2H-MoSe2 (space group P63/mmc) doped with 2.0×10²¹ cm⁻³ arsenic occupying 6.25% of the selenium sites, bulk layered structure, periodically repeated neutral impurities, r2SCAN+rVV10 lattice of the pure host, spin-orbit coupling not included by LAK on r²SCAN+rVV10 geometries (remark: the same calculation in HSE06 missed its lab check) -> theoretical Eg(doped) − Eg(undoped), taken between host-like band edges -0.219 eV
Y2Rh3Ge (R-3m) by LAK (remark: not checked against measurements) -> ballistic conductance per unit area across the (0001) plane 0.746 ×10¹⁵ S/m², ballistic conductance per unit area across the (10-10) plane 0.439 ×10¹⁵ S/m², ballistic conductance per unit area across the (11-20) plane 0.425 ×10¹⁵ S/m², ballistic conductance per unit area across the (10-11) plane 0.495 ×10¹⁵ S/m², ballistic conductance per area, mean over all planes 0.553 ×10¹⁵ S/m²
amorphous InGaZnO4, O atom (bonded to 1 In, 1 Ga and 1 Zn; 2.87 Å from the defect) at an O vacancy holding one H (charge +1; as H on metal; the missing O was bonded to 1 In, 2 Ga and 1 Zn; nearest metals Zn at 2.0 Å, Ga at 2.2 Å, In at 2.3 Å, Zn at 3.3 Å and Ga at 3.4 Å) by LAK on r²SCAN geometries (remark: such values missed their lab check; a learned potential made the glass; includes a lasting rearrangement of the glass) -> ¹⁷O C_Q 5.00 MHz
bare Ru(0001), reaction WCl5 → WCl4* + Cl* (dissociative adsorption), 1.01 nm² cell by rev-vdW-DF2//r²SCAN+rVV10 (remark: not checked against measurements) -> adsorption energy before reaction (negative if bound) -4.73 eV, reaction energy ΔE, separated reactants → product, at the most favorable site found -5.34 eV
the reaction (Cp)* → CHCHCHCHCH* on Si-terminated TaSi2(10-12) by rev-vdW-DF2 -> C···C distance in the TS, breaking bond 2.30 Å, abs(ν_imag) at the TS, rigid slab 352 cm⁻¹, net Bader charge of the adsorbate at the transition state -1.72 e, change in forward activation energy on including zero-point energy -0.10 eV
homogeneous gas reaction in which Rh(CH2CHCH2)(CO)2 and BH3 swap ligands to yield RhH(CO)2 and BH2CH2CHCH2 by CCSD(T)//ωB97X-D3(BJ) (remark: not checked against measurements) -> ΔrH(298 K) 108.6 kJ mol⁻¹
the reaction CH3C(C)(CH2)NH2* → CH3C(CH2)NH2* + C* on Co(0001) by RPBE//rev-vdW-DF2 (remark: not checked against measurements) -> ΔE of reaction with adsorbates at infinite separation 0.18 eV
B interstitial at the (131) twin boundary of C54-type TiSi2, boundary solute density of one atom per 0.73 nm², a, b and c assigned from shortest to longest axis by DFT-r2SCAN (remark: not checked against measurements) -> ground-state-site segregation energy from an interstitial site in bulk TiSi2 (negative if energetically favourable) -0.32 eV
Si(100)-(2×1) with H-Si-Si-H surface dimers (one H per dimer atom), reaction Si-H* + SiHCl3 → Si-Cl* + SiH2Cl2, 1.18 nm² periodic slab model by rev-vdW-DF2//r²SCAN+rVV10 (remark: r2SCAN+rVV10 missed its lab check on barriers) -> activation barrier relative to the adsorbed state 1.45 eV, transition-state level, with the zero of energy at the separated reactants 1.14 eV
isolated Li atom on free-standing monolayer 1H-MoS2 stretched biaxially by 4%, with two closest-spaced S vacancies on opposite faces by RPBE on r²SCAN+rVV10 geometries (remark: not checked against measurements) -> through-sheet diffusion barrier from where the atom lands 2.77 eV
GaN(1-100)–SiO2 interface structure, Ga atom (bonded to 1 H at 1.52 Å and 3 N at 1.97 to 1.99 Å; 0.7 Å into the GaN from the interface) in a stack by DFT-HSE06 (remark: one small model of the interface) -> ground-state intrinsic atomic orbital (IAO) charge on the gallium atom 0.64 e
sapphire (Al2O3), C replacing Al neighboring an O vacancy, net charge +3 e by DFT-r2SCAN (remark: such values missed their lab check) -> initial-state O 1s core-level binding-energy shift relative to the perfect crystal (single atom 1.2 Å from the defect center, lower value of the 2 inequivalent sites at that distance) 3.56 eV, initial-state O 1s core-level binding energy shift relative to the pristine crystal for an atom 1.2 Å from the defect center (higher value of 2 inequivalent site types at that distance) 3.72 eV, O 1s initial-state CLS (binding-energy scale, perfect-crystal reference) of one atom at a distance of 1.6 Å from the defect centre 3.49 eV, O 1s initial-state CLS (binding-energy scale, perfect-crystal reference) of one atom at a distance of 2.5 Å from the defect centre 1.30 eV, initial-state O 1s BE shift vs. the perfect crystal (avg. of 2 atoms, 2.8 Å from defect center) 1.25 eV, initial-state O 1s core-level binding-energy shift relative to the perfect crystal (single atom 3.1 Å from the defect center, lower value of the 2 inequivalent sites at that distance) -0.70 eV
dissociative electron capture by gaseous AsHBr2 to give AsBr2 + H⁻ by ωB97M-V//ωB97X-D3(BJ) (remark: not checked against measurements) -> thermodynamic energy threshold E_thr at 0 K 1.97 eV
gas-phase dissociative ionization e⁻ + CF3OCF=CF2 → CF2CFO⁺ + CF3 + 2 e⁻, parent molecule: perfluoro(methyl vinyl ether) by CCSD(T)//ωB97X-D3(BJ) -> thermodynamic energy threshold E_thr at 0 K 11.96 eV
a Ga vacancy with added H near the interface of amorphous SiO2 on amorphous InGaZnO4 (model 2), 2.4 Å into the amorphous InGaZnO4 from interface 1 by HISS (remark: one site in one model; the defect moves or rebonds away from this site; includes a wider rearrangement of the stack; the same calculation in HSE06 missed its lab check) -> trap energy ET − EV for the +2/0 transition, with respect to the a-InGaZnO4 valence band 2.05 eV, trap energy ET − EV for the 0/-2 transition, with respect to the a-InGaZnO4 valence band 2.34 eV
In0.25Ga0.75N(0001) surface with spectator H adatoms away from the reaction site, reaction Mg(C5H5)2(g) + NH2* → NH(MgC5H5)* + C5H6(g) (exchange with a surface group; the two bonds swap partners) at a surface Ga atom, θ_H = 0.75 ML, neighbouring Ga site occupied by H, cell area 1.11 nm² by r²SCAN+rVV10 (remark: not checked against measurements; one random arrangement of the alloy) -> energy change on going from the separated reactants to the separated products 0.11 eV, product-complex energy relative to the separated reactants (products adsorbed, not yet desorbed) -0.85 eV, ΔE_des of the gaseous product 0.96 eV
amorphous In-Ga-Zn oxide (In:Ga:Zn = 4:1:1), In atom (bonded to 5 O; to 6 O without the defect; 2.60 Å from the defect) at an O vacancy holding one H (charge +1; as H on metal; the missing O was bonded to 4 In; nearest metals In at 2.0 Å, In at 2.3 Å, In at 2.6 Å, In at 2.6 Å and In at 3.5 Å) by HSE06 on r²SCAN geometries (remark: such values missed their lab check, which had only other elements; a learned potential made the glass) -> nuclear quadrupole interaction constant C_Q(¹¹⁵In) 306 MHz
transition state of the first step in aqueous-phase In-O cleavage of the In2O3 model compound In(OH)2(H2O)-OIn(OH)2(H2O) by HF plus H3O⁺, 3 further explicit waters, etchant at 1 mol/L, its parts already together, a path on which the metal first binds the new group; at this point: In-F forms by ωB97M-V/SMD//B3LYP-D4 -> WBI of the In–O bond to the leaving group 0.44, IAO-derived charge of the indium center 1.66 e, intrinsic atomic orbital (IAO) charge of the departing oxygen -0.89 e, In-F Wiberg bond order (forming bond) 0.10
quartz (SiO2) (P3_221), C replacing O neighboring C replacing Si, charge +2, C1 symmetry, local vibrational mode: the 2nd highest of 4, mainly a stretch of O-C by DFT-r2SCAN (remark: its lab check passed, but had no case like this) -> harmonic wavenumber 1554 cm⁻¹, harmonic wavenumber for ¹²C → ¹³C isotopic substitution at both C sites of the defect 1519 cm⁻¹, harmonic frequency ω with an O atom 1.25 Å away from the defect's C labeled as ¹⁸O instead of ¹⁶O 1520 cm⁻¹
reaction Ir(acac)(CO)* → Ir(CO)* + acac* on Al/Ir-terminated IrAl(110), acac: acetylacetonate by r²SCAN+rVV10//rev-vdW-DF2 (remark: this method puts whole depositions too far uphill) -> ΔE of reaction with adsorbates at infinite separation 0.21 eV
CuInP2S6 (monolayer, structure type CuInP2S6), biaxial strain ε = +2%, optimized from a polar starting geometry, P↑ by r²SCAN+rVV10 (remark: not checked against measurements) -> VBM at K relative to the vacuum level above -6.101 eV, energy of the conduction band bottom at the zone centre with the top-side vacuum level set to zero -4.218 eV
amorphous mixed oxide of indium, gallium and zinc in the atomic proportions 10:1:1, O atom (neighbours Ga at 1.84 Å (which has 3 O), In at 2.09 Å (5 O), In at 2.27 Å (6 O); 2.98 Å from the defect) at an O vacancy (charge +1; the missing O was bonded to 2 Ga and 1 Zn; nearest metals Ga at 1.8 Å, Ga at 1.9 Å, Zn at 2.1 Å, Ga at 3.2 Å and In at 3.5 Å) by HSE06 on r²SCAN geometries (remark: a learned potential made the glass; it may ionize in a larger cell; this form is never the stable one in HSE06) -> s-orbital spin population in the atom's PAW sphere 0.006 electrons, p-electron spin moment of the atom within its PAW sphere 0.059 electrons
slab model of the orthorhombic Pca21 ZrO2 (111) surface (free-standing, 8 cation layers), bare slab, in-plane cell relaxed, areas taken before relaxation, polar axis [001] by one-shot HSE06 on r²SCAN+rVV10 orbitals and geometries (remark: not checked against measurements; the k-mesh can miss a band edge) -> electron affinity of the P+ face measured from the bulk EC 1.20 eV, electron affinity of the P− face measured from the bulk EC 3.91 eV
gas-phase reaction B(NMe2)2(OH) → B(NMe2)(OH) + NMe2 by a collision-limit estimate on ωB97M-V//PBE0-D3(BJ) (remark: not checked against measurements) -> upper bound on log10(k∞/s⁻¹) at 200 °C -31.1, upper bound on log10(k∞/s⁻¹) at 300 °C -22.2, upper bound on log10(k∞/s⁻¹) at 400 °C -15.9
AlN(10-10) with NH2 and H coadsorbed one per site on all first-layer Al and N atoms respectively, band of the skeletal bend at CH2 bonded to C and N (mixed with the antisymmetric Hf-N stretch of N bonded to two C and Hf; skeletal bend at N bonded to two C and Hf; one mode per cell) at the reacting site after the step N-H* + Hf(NEtMe)4 → N-Hf(NEtMe)3* + HNEtMe, slab model with a cell area of 0.9 nm² by DFT-PBEsol (remark: not checked against measurements; the product may have lower forms) -> absolute IR intensity A per cell (E-field perpendicular to the surface) 2.0 km/mol
ordered Ge0.25Si0.75 (P-4m2), B replacing Si, ordered alloy, 1c site with 4 Si nearest neighbors at an average distance of 2.36 Å by HSE06 + a hydrogenic model with r²SCAN's band mass (remark: this method missed its lab check) -> acceptor level (0/-) above Ev 0.03 eV, acceptor level (0/-) below Ec 0.90 eV
reaction Al(N(CH3)2)Cl2* → Al(N(CH3)2)Cl* + Cl* on Al-terminated θ-CuAl2(001) by rev-vdW-DF2 (remark: this method missed its lab check) -> intrinsic activation energy of the surface step, from the adsorbed reactant 0.31 eV, TS energy vs. gas-phase reactant -1.97 eV
the gas-phase dissociation GaHCl → GaH + Cl by B2GP-PLYP-D3(BJ)//ωB97X-D3(BJ) (remark: not checked against measurements) -> bond dissociation energy at 0 K 2.93 eV
Sn(C3H4N2)(OH)(H2O)⁺ (aq), distorted trigonal pyramidal, singlet, ligand bound by 1 ring N, protonated at ring N; ligand, in any protonation state: imidazole by B3LYP-D4/C-PCM with no outer waters -> maximum harmonic vibrational wavenumber 3799 cm⁻¹
wurtzite BeO (P6_3mc), As replacing O by DFT-r2SCAN (remark: the spin is unsure) -> no. of unpaired electrons for defect charge +5 0.0, no. of unpaired electrons for defect charge +3 2, no. of unpaired electrons for defect charge +2 3, no. of unpaired electrons for defect charge +1 2, no. of unpaired electrons for defect charge 0 1, no. of unpaired electrons for defect charge -1 0.0
Mg and Hf co-doped wurtzite AlN (16.7% and 16.7% of cation sites, respectively), (0001) epitaxial film, +2% biaxial strain, alloy modeled by one Al32Mg8Hf8N48 SQS by r²SCAN+rVV10 (remark: not checked against measurements) -> ε⊥(0) relative to c at fixed strain 9.19, static k value along c at fixed strain 13.43
clean W(110) surface, reaction HexSH → C6H13S* + H* (by C-H scission; HexSH = hexanethiol), 1.13 nm² periodic slab model by RPBE//r²SCAN+rVV10 (remark: not checked against measurements) -> E(adsorbed products) − E(separated reactants), with the surface annealed -0.69 eV